Calculated properties

1. Ba3Cu2Si4(110) surface (No. 12), slab thickness = 7.7 Å: DFT (PBEsol) workfunction 3.09 eV
2. calcium metaniobate (CaNb2O6) (No. 12), (010) surface plane, slab thickness = 7.6 Å: SG4 (remark: doubtful: it includes the strain energy of another functional's geometry) surface formation energy 0.80 J/m²
3. YCuZnAl2 (No. 107): BLYP (remark: doubtful: the average over energy may be far from the value at the Fermi level itself, and can even change the other way) electronic density of states near the Fermi level (within about 0.4 eV) 0.390 states/eV per atom
4. magnesium heptaboride (MgB7) (No. 12), Lu substitutional on Mg (2-fold site), substitution level 1/8: r2SCAN+SOC (remark: doubtful: it includes the strain energy of another functional's geometry) energy of substitution -1.09 eV
5. Y5Si3 (P63/mcm), Cu substituting for Si, 1 in 12: HSE06 hybrid DFT (remark: doubtful: it includes the strain energy of another functional's geometry) energy of substitution 2.31 eV
6. Y12Ni6Sn (No. 204), Pt substitutional on Ni, substitution level 1/12: DFT (PBEsol) electronic density of states near the Fermi level (within about 0.4 eV) 0.837 states/eV per atom
7. Ag2CuPO4 (No. 1), neutral Ag vacancy (5-fold site), 32-atom cell, chemical potentials of the pure elements: r2SCAN meta-GGA energy of formation 0.16 eV
8. Ag3NO3Se (No. 161), Au substitutional on Ag, substitution level 1/12: r2SCAN meta-GGA a-axis lattice constant 8.431 Å, unit-cell edge length c 11.69 Å, average nearest-neighbor distance at the 2-coordinate dopant site 2.048 Å, volume change per atom 0.810 %
9. V2RhGa(100) surface (No. 139), slab thickness = 10.3 Å: HSEsol (remark: doubtful: it includes the strain energy of another functional's geometry) surface formation energy 2.70 J/m²
10. TlIn3Ga4C6 (No. 6): r2SCAN meta-GGA (remark: doubtful: the cell and its end members may not have kept one structure) alloy formation enthalpy from the Pm parent compounds In3Ga5C6 and Tl5In3C6 20.32 meV/atom
11. Ti2Ta2Zn(001) surface (No. 69), slab thickness = 11.0 Å: PBEsol+DMFT largest long-lived d-shell local moment in the paramagnetic state 0.262 μB, largest instantaneous d-shell moment m_inst 1.659 μB, effective mass enhancement 1.166
12. BaSrZrTaO6 (No. 216): r2SCAN meta-GGA compression modulus 179 GPa